DFT results

(2×1)-reconstructed Si(100) carrying one H on every dimer atom, etch step (*Si)2Si(OH)2 + H2O(g) + NH3(g) → (*Si)Si(OH)3 + *SiH + NH3(g) (H2O breaking the Si-Si back bond, with NH3 as the proton's relay; once the site has reacted with 1 H2O), 1.18 nm² supercell by HSE06-D3(BJ)//r2SCAN+rVV10 with a ωB97M-V cluster correction (remark: not checked against measurements) -> co-adsorption energy of both molecules before reaction (negative if bound) -0.97 eV, reaction energy (from the separated reactants to the separated products) -0.87 eV, reaction energy (from the separated reactants to the adsorbed products, before desorption) -1.37 eV, desorption energy of the gaseous product 0.50 eV
hydroxylated α-cristobalite SiO$_2$(101) with 4.9 single silanols per nm², etch step (*NH)(*O)2SiF + HF(g) + HF(g) → (*O)2SiF2···*NH2 + HF(g) (HF adding across the Si-N back bond, with a second HF as the proton's relay; NH in place of one of the site's O neighbours), 1.63 nm² supercell by RPBE//r2SCAN+rVV10 (remark: not checked against measurements) -> co-adsorption energy of both molecules before reaction (negative if bound) -0.57 eV, reaction energy (from the separated reactants to the separated products) 0.27 eV, reaction energy (from the separated reactants to the separated products, at the best site found) 0.01 eV, reaction energy (from the separated reactants to the adsorbed products, before desorption) -0.22 eV
Si$_{0.5}$Ge$_{0.5}$(100)-(2×1) with its dimer atoms each bearing one H, etch step (*Si)2GeF2 + HF(g) + H2O(g) → (*Si)GeF3 + *SiH + H2O(g) (HF breaking the Ge-Si back bond, with H2O as the proton's relay; once the site has reacted with 1 HF), 1.22 nm² cell, Ge site starting with 1.74 and 1.76 Å bonds to F and 2.39 and 2.39 Å bonds to Si by r2SCAN+rVV10 (remark: not checked against measurements; one random arrangement of the alloy) -> co-adsorption energy of both molecules before reaction (negative if bound) -1.04 eV, reaction energy (from the separated reactants to the separated products) -0.04 eV, reaction energy (from the separated reactants to the separated products, at the best site found) -0.34 eV, reaction energy (from the separated reactants to the adsorbed products, before desorption) -0.47 eV
β-Si3N4(0001) with 6.0 NH2 and 6.0 NH per nm², etch step (*N)2(*NH)HfF + HF(g) + H2O(g) → (*N)2HfF2···*NH2 + H2O(g) (HF adding across the Hf-N back bond (to *NH), with H2O as the proton's relay; Hf in place of the reacting Si atom; the site also has a dative bond to *NH), 1.50 nm² cell by rev-vdW-DF2//r2SCAN+rVV10 (remark: not checked against measurements) -> co-adsorption energy of both molecules before reaction (negative if bound) -1.18 eV, reaction energy (from the separated reactants to the separated products) -1.53 eV, reaction energy (from the separated reactants to the adsorbed products, before desorption) -1.87 eV, desorption energy of the gaseous product 0.34 eV
H/Ge(100)-(2×1) with H-Ge-Ge-H dimers, etch step (*Ge)2(*GeH)GeF + HF(g) + H2O(g) → (*Ge)(*GeH)GeF2 + *GeH + H2O(g) (HF breaking the Ge-Ge back bond, with H2O as the proton's relay), cell area 1.28 nm² by HSE06-D3(BJ)//r2SCAN+rVV10 (remark: not checked against measurements) -> co-adsorption energy of both molecules before reaction (negative if bound) -0.97 eV, reaction energy (from the separated reactants to the separated products) 0.21 eV, reaction energy (from the separated reactants to the adsorbed products, before desorption) -0.22 eV, desorption energy of the gaseous product 0.43 eV